Computed values

| Formula | Case | Method | Remark | Optical permittivity perpendicular to c | Optical permittivity along c |
|---|---|---|---|---|---|
| wz-AlN with a cation-site Lu concentration of 8.33% | (0001) film, +3% biaxial strain, one Al$_{44}$Lu$_{4}$N$_{48}$ SQS | PBEsol | the same calculation in r2SCAN+rVV10 missed its lab check | 4.88 | 5.10 |
| wurtzite Al0.75Sc0.25N with Ga on 16.7% of the cation sites | stress-free, one quasi-random Al28Sc12Ga8N48 cell | HSE06 | the same calculation in r2SCAN+rVV10 missed its lab check | 4.75 | 4.94 |
| Ca-Si co-doped wurtzite AlN with 8.33% Ca and 8.33% Si on the cation sites | (0001) film, +1% biaxial strain, one Al$_{40}$Ca$_{4}$Si$_{4}$N$_{48}$ SQS | LDA | the same calculation in r2SCAN+rVV10 missed its lab check | 4.67 | 4.85 |
| wz-AlN with a cation-site Sc concentration of 45.8% | zero pressure, one Al$_{26}$Sc$_{22}$N$_{48}$ SQS | r²SCAN | the same calculation in r2SCAN+rVV10 missed its lab check | 5.22 | 5.50 |